p(2×2)-reconstructed clean Si(100) with buckled dimers, one impact of a neutral 50 eV Ar atom, incident along the normal, aimed at a point 0.1 Å from the middle of the widest gap between the top atoms, on a line that passes 2.00 Å from Si 1.4 Å below the top and 0.10 Å from Si 2.7 Å below the top, slab at 0 K, depths below the host's highest atom, negative above it; r2SCAN molecular dynamics (remark: one trajectory, not a mean); kinetic energy of the slab (at 0.8 fs) 0.00 eV; kinetic energy of the slab (at 5 fs) 0.00 eV; kinetic energy of the slab (at 9.2 fs) 0.00 eV; kinetic energy of the slab (at 13.4 fs) 0.01 eV; kinetic energy of the slab (at 17.7 fs) 0.09 eV; kinetic energy of the slab (at 22.3 fs) 0.89 eV
bare Pt(111), one impact of a neutral 6.8 eV Xe atom, incident at 45° from the normal, on a line that passes 1.09 Å from Pt at the top and 1.00 Å from Pt at the top, slab at 0 K, depths below the host's highest atom, negative above it; r2SCAN molecular dynamics (remark: one trajectory, not a mean); kinetic energy of the slab (at 118.5 fs) 0.73 eV; kinetic energy of the slab (at 142 fs) 2.12 eV; kinetic energy of the slab (at 200 fs) 1.41 eV; kinetic energy of the slab (at 227.9 fs) 1.03 eV; kinetic energy of the slab (at 255.7 fs) 1.25 eV; kinetic energy of the slab (at 311.6 fs) 1.41 eV
clean W(100) surface, one impact of a neutral 15 eV He atom, incident at 90° to the surface plane, undeflected path 1.87 Å from one W and 1.94 Å from a second, both in the topmost layer, target temperature 0 K, depth increasing inward from the highest host atom; r2SCAN molecular dynamics (remark: one trajectory, not a mean); kinetic energy of the slab (at 15.4 fs) 0.34 eV; kinetic energy of the slab (at 18.5 fs) 0.97 eV; kinetic energy of the slab (at 24.3 fs) 1.10 eV; kinetic energy of the slab (at 26.9 fs) 1.05 eV; kinetic energy of the slab (at 29.4 fs) 0.99 eV; kinetic energy of the slab (at 34.4 fs) 0.84 eV